Simulation summary

According to RPBE on rescaled rev-vdW-DF2 geometries, substitutional Mg on one Al site 2.9 Å below the Al-terminated NiAl(100) surface (remark: the same calculation in rev-vdW-DF2 missed its lab check on pure metals) has a solute segregation energy (zero at the corresponding site 5.7 Å deep, negative where this site is more stable) of -0.20 eV.

At the HSE06 on r²SCAN geometries (VASP) level, Sc replacing B at the coherent twin interface with (111) twin plane in cubic BAs (F4̄3m, #216) (rotational twin, charge state 0) (remark: not checked against measurements; a lower structure may be missing) shows an E_seg at the site nearest the fault plane, negative for binding of 0.076 eV and a segregation energy at the lowest-energy site near the fault (negative = bound) of -0.133 eV.

According to BEEF-vdW on rescaled rev-vdW-DF2 geometries, Ir substituting for one Co atom at a depth of 3.0 Å in Co/Si-terminated CoSi(100) (remark: the same calculation in rev-vdW-DF2 missed its lab check on pure metals) has a solute segregation energy (zero at the corresponding site 4.3 Å deep, negative where this site is more stable) of -0.09 eV.

According to PBEsol on r²SCAN geometries, substitutional Li on the Ti site at the maximum of the generalized stacking fault energy (GSFE) curve for 1/3[1̄21̄0] slip on the (101̄0) plane in hexagonal Ti (P6₃/mmc, #194) (remark: not checked against measurements) has an E_seg at the site nearest the fault plane, negative for binding of 0.109 eV and a segregation energy at the lowest-energy site near the fault (negative = bound) of -0.107 eV.

At the rev-vdW-DF2 level, H in place of one Si atom 1.5 Å below the Si-terminated IrSi(011) surface (axes b < a < c, H sits at the side of the vacancy, whose formation is included) (remark: this method missed its lab check on pure metals; reference state: a whole plane shifted sideways, so it may depend on the slab's size) shows a solute segregation energy (zero at the corresponding site 4.5 Å deep, negative where this site is more stable) of -0.16 eV.

At the r²SCAN level, Pt_Zr at the (0001) I2 stacking fault in hexagonal Zr (P6₃/mmc, #194) (remark: not checked against measurements) shows an E_seg at the site nearest the fault plane, negative for binding of -0.045 eV and a segregation energy at the lowest-energy site near the fault (negative = bound) of -0.276 eV.

At the BEEF-vdW on rescaled rev-vdW-DF2 geometries level, the H_Si defect 0.6 Å beneath the Ni-terminated (100) surface of δ-Ni₂Si (b shortest, a intermediate, c longest axis, H at the side of the vacancy, vacancy formation counted) (remark: the same calculation in rev-vdW-DF2 missed its lab check on pure metals) shows a solute segregation energy (zero at the corresponding site 3.5 Å deep, negative where this site is more stable) of 0.01 eV.

At the r²SCAN level, Co replacing Pt at the coherent twin interface with (111) twin plane in cubic Pt (Fm3̄m, #225) (remark: not checked against measurements; an electronic state is unsure) shows an E_seg at the site nearest the fault plane, negative for binding of 0.141 eV and a segregation energy at the lowest-energy site near the fault (negative = bound) of -0.023 eV.